Simulation summary

At the r2SCAN with HSE06 band edges level, Ru substituting for Nb in ferroelectric lithium niobate (in the growth that favours it most) shows a ΔEf(q = +1) with the Fermi energy at the VBM of -1.13 eV, a ΔEf(q = 0) with the Fermi energy at the VBM of 0.62 eV, a ΔEf(q = -1) with the Fermi energy at the VBM of 3.82 eV, a ΔEf(q = -2) with the Fermi energy at the VBM of 7.39 eV and a ΔEf(q = -3) with the Fermi energy at the VBM of 11.41 eV. At the r2SCAN with HSE06 band edges level, a S antisite on the O site in Y₂OS₂ (space group P2₁/c, no. 14) (in the growth that favours it most) shows a ΔEf(q = +2) with the Fermi energy at the VBM of 0.18 eV and a ΔEf(q = 0) with the Fermi energy at the VBM of 1.58 eV. At the r2SCAN with HSE06 band edges level, W substituting for Ta in TaVO₅ (space group P2₁/c, no. 14) (site 4e at 0.06 0.25 0.36, in the growth that favours it most) (remark: further charges may be stable) shows a ΔEf(q = +1) with the Fermi energy at the VBM of -2.76 eV. According to r2SCAN with HSE06 band edges, a Ta antisite on the Sn site in SnTa₂O₆ (space group C2/c, no. 15) (in the growth that favours it most) (remark: further charges may be stable) has a ΔEf(q = +2) with the Fermi energy at the VBM of -0.18 eV. According to r2SCAN with HSE06 band edges, W substituting for Sb in Ba₂NdSbO₆ (space group R3̄, no. 148) (in the growth that favours it most) (remark: further charges may be stable) has a ΔEf(q = +1) with the Fermi energy at the VBM of -3.18 eV, a ΔEf(q = 0) with the Fermi energy at the VBM of 1.03 eV and a ΔEf(q = -1) with the Fermi energy at the VBM of 5.70 eV. At the r2SCAN with HSE06 band edges level, Sc on W's site in Sc2WO6 (space group P42/mnm) (in the growth that favours it most) (remark: further charges may be stable) shows a ΔEf(q = -2) with the Fermi energy at the VBM of 7.31 eV and a ΔEf(q = -3) with the Fermi energy at the VBM of 8.24 eV. According to r2SCAN with HSE06 band edges, La substituting for Ba in Ba₄SrO₅ (space group I4/m, no. 87) (in the growth that favours it most) (remark: further charges may be stable) has a ΔEf(q = +1) with the Fermi energy at the VBM of -3.35 eV and a ΔEf(q = 0) with the Fermi energy at the VBM of 0.13 eV. At the r2SCAN with HSE06 band edges level, a native Ge interstitial in triclinic CaGe₂O₅ (in the growth that favours it most) (remark: further charges may be stable) shows a ΔEf(q = +2) with the Fermi energy at the VBM of -1.36 eV. According to r2SCAN with HSE06 band edges, interstitial Ga in Ga7AlP8 (space group F-43m) (in the growth that favours it most) (remark: further charges may be stable) has a ΔEf(q = +3) with the Fermi energy at the VBM of 0.86 eV. According to r2SCAN with HSE06 band edges, Pb substituting for Bi in Sr₂BiV₃O₁₁ (space group P1̄, no. 2) (in the growth that favours it most) has a ΔEf(q = +1) with the Fermi energy at the VBM of -0.53 eV. According to r2SCAN with HSE06 band edges, a N antisite on the Ga site in La₂GaN₃ (space group C2/c, no. 15) (in equilibrium with the phases into which the crystal would decompose) (remark: further charges may be stable) has a ΔEf(q = -3) with the Fermi energy at the VBM of 9.00 eV. At the r2SCAN with HSE06 band edges level, Mn substituting for Ti in pyrochlore thulium titanate (in the growth that favours it most) (remark: further charges may be stable) shows a ΔEf(q = +3) with the Fermi energy at the VBM of -2.07 eV, a ΔEf(q = +2) with the Fermi energy at the VBM of -1.35 eV, a ΔEf(q = +1) with the Fermi energy at the VBM of -0.60 eV, a ΔEf(q = 0) with the Fermi energy at the VBM of 0.04 eV and a ΔEf(q = -1) with the Fermi energy at the VBM of 3.12 eV. At the r2SCAN with HSE06 band edges level, interstitial H in AgBiF4 (space group P4/mmm) (in the growth that favours it most) shows a ΔEf(q = +1) with the Fermi energy at the VBM of -0.66 eV. According to r2SCAN+rVV10 with HSE06 band edges, S substituting for Br in WOBr₄ (tungsten oxytetrabromide) (space group I4, no. 79) (in equilibrium with the phases into which the crystal would decompose) has a ΔEf(q = 0) with the Fermi energy at the VBM of 1.78 eV. At the r2SCAN with HSE06 band edges level, Si substituting for Al in Al₄TiO₈ (space group C2/m, no. 12) (site 4i at 0.46 0 0.29, in the growth that favours it most) (remark: further charges may be stable; Its formation energy is below zero at every Fermi level, so either the crystal takes up this defect in bulk, or a competing phase that would limit it isn't listed) shows a ΔEf(q = 0) with the Fermi energy at the VBM of -0.29 eV. At the r2SCAN+rVV10 with HSE06 band edges level, Nb substituting for Ti in FeOCl-type titanium nitride bromide (in equilibrium with the phases into which the crystal would decompose) (remark: further charges may be stable) shows a ΔEf(q = +1) with the Fermi energy at the VBM of -1.43 eV and a ΔEf(q = 0) with the Fermi energy at the VBM of 0.16 eV. At the r2SCAN with HSE06 band edges level, a native F interstitial in Rb₂ThF₆ (space group P6̄2m, no. 189) (in the growth that favours it most) shows a ΔEf(q = +1) with the Fermi energy at the VBM of 0.44 eV. At the r2SCAN with HSE06 band edges level, Pr substituting for In in corundum-type indium oxide (space group R3̄c, no. 167) (in the growth that favours it most) shows a ΔEf(q = +1) with the Fermi energy at the VBM of 0.42 eV. According to r2SCAN with HSE06 band edges, Sb substituting for Sn in MgSn(BO₃)₂ (space group R3̄, no. 148) (in the growth that favours it most) has a ΔEf(q = 0) with the Fermi energy at the VBM of 1.27 eV. At the r2SCAN with HSE06 band edges level, Sb substituting for Sn in TiSnO₄ (space group Cm, no. 8) (site 2a at 0.68 0 0.65, in the growth that favours it most) shows a ΔEf(q = 0) with the Fermi energy at the VBM of 0.35 eV. At the r2SCAN+rVV10 with HSE06 band edges level, vanadium substituting for Ge in Hg₂GeO₄ (space group Fddd, no. 70) (in equilibrium with the phases into which the crystal would decompose) shows a ΔEf(q = 0) with the Fermi energy at the VBM of 0.38 eV. According to r2SCAN with HSE06 band edges, a native O interstitial in spinel zinc indate (space group Fd3̄m, no. 227) (in the growth that favours it most) has a ΔEf(q = +2) with the Fermi energy at the VBM of 1.19 eV. According to r2SCAN with HSE06 band edges, interstitial O in Zr5Ti7O24 (space group Pc) (in the growth that favours it most) has a ΔEf(q = +4) with the Fermi energy at the VBM of -0.92 eV, a ΔEf(q = +3) with the Fermi energy at the VBM of -0.32 eV and a ΔEf(q = +2) with the Fermi energy at the VBM of 0.34 eV. According to r2SCAN with HSE06 band edges, Gd substituting for Ba in BaSi₇P₁₀ (space group P1, no. 1) (in the growth that favours it most) (remark: further charges may be stable) has a ΔEf(q = +1) with the Fermi energy at the VBM of 0.28 eV and a ΔEf(q = 0) with the Fermi energy at the VBM of 1.52 eV. At the r2SCAN with HSE06 band edges level, the H interstitial in TiSn₂O₄ (space group P4₂/mbc, no. 135) (in the growth that favours it most) shows a ΔEf(q = +1) with the Fermi energy at the VBM of -0.02 eV. According to r2SCAN+rVV10 with HSE06 band edges, S substituting for O in C₆H₅K₂NaO₇ (sodium dipotassium citrate) (space group P1̄, no. 2) (site 2i at 0.41 0.09 0.2, in equilibrium with the phases into which the crystal would decompose) (remark: further charges may be stable) has a ΔEf(q = +2) with the Fermi energy at the VBM of -0.25 eV and a ΔEf(q = +1) with the Fermi energy at the VBM of -0.03 eV. At the r2SCAN with HSE06 band edges level, Al substituting for Zr in La₂Zr₂O₇ (lanthanum zirconate) (space group Fd3̄m, no. 227) (in the growth that favours it most) shows a ΔEf(q = +2) with the Fermi energy at the VBM of -0.05 eV. At the r2SCAN with HSE06 band edges level, Mn on Ge's site in CdGeN2 (space group I-42d) (in equilibrium with the phases into which the crystal would decompose) shows a ΔEf(q = +3) with the Fermi energy at the VBM of -0.62 eV, a ΔEf(q = +2) with the Fermi energy at the VBM of -0.64 eV and a ΔEf(q = +1) with the Fermi energy at the VBM of -0.14 eV. According to r2SCAN with HSE06 band edges, Mn substituting for Ba in cubic barium fluoride (space group Fm3̄m, no. 225) (in the growth that favours it most) has a ΔEf(q = +3) with the Fermi energy at the VBM of -5.83 eV and a ΔEf(q = 0) with the Fermi energy at the VBM of 1.28 eV. At the r2SCAN with HSE06 band edges level, a native Ga interstitial in Ga₃AlP₄ (space group I4̄2m, no. 121) (in the growth that favours it most) shows a ΔEf(q = +3) with the Fermi energy at the VBM of 0.76 eV. At the r2SCAN with HSE06 band edges level, N on Bi's site in half-Heusler ScNiBi (space group F-43m) (in the growth that favours it most) (remark: further charges may be stable) shows a ΔEf(q = -1) with the Fermi energy at the VBM of 5.45 eV, a ΔEf(q = -2) with the Fermi energy at the VBM of 5.51 eV and a ΔEf(q = -4) with the Fermi energy at the VBM of 6.06 eV. At the r2SCAN with HSE06 band edges level, Si on Mg's site in diopside (CaMgSi2O6) (space group C2/c) (in the growth that favours it most) (remark: further charges may be stable) shows a ΔEf(q = +1) with the Fermi energy at the VBM of -0.67 eV.